Calculated properties

Ce₂OS₂ (space group Pnma, #62) / r2SCAN / total magnetic moment per atom: 0.40 μB per atom
PbHS (space group P2₁/c, #14) / r2SCAN+rVV10 / in-plane electron effective mass: 0.20 m₀ / me* (DOS): 1.1 m₀ / effective density of states in the conduction band at 300 K: 2.8e+19 per cm³ / gap to the next-higher conduction band: 0.31 eV / effective mass (holes): 0.32 m₀ / in-plane mh*: 0.21 m₀